an O vacancy holding one H in amorphous In-Sc oxide (In:Sc = 5:1), 5 sampled sites that can trap electrons, Fermi level at the conduction band minimum by DFT (r2SCAN) (remark: a learned potential made the glass; not checked against measurements) → percentage of sites with q = +1 as the lowest-energy charge state 100 %
interstitial H in amorphous In-Si oxide (In:Si = 5:1), 18 sampled sites that can trap electrons, Fermi level at the conduction band minimum by DFT (r2SCAN) (remark: a learned potential made the glass; not checked against measurements) → percentage of sites with q = +1 as the lowest-energy charge state 100 %
H at an interstitial site in amorphous In-Ta oxide (In:Ta = 5:1 at. ratio), no. of sampled sites that can trap electrons: 12, Fermi level position: CBM by HISS (remark: a learned potential made the glass; not checked against measurements; single trapped electrons weren't searched, and may be lower in hybrids) → percentage of sites with q = +1 as the lowest-energy charge state 83 %, percentage of sites with q = -1 as the lowest-energy charge state 17 %
H at an interstitial site in amorphous In-Ti oxide (In:Ti = 5:1 at. ratio), no. of sampled sites that can trap electrons: 18, Fermi level position: CBM by hybrid DFT (HSE06) (remark: a learned potential made the glass; not checked against measurements; single trapped electrons weren't searched, and may be lower in hybrids) → percentage of sites with q = +1 as the lowest-energy charge state 100 %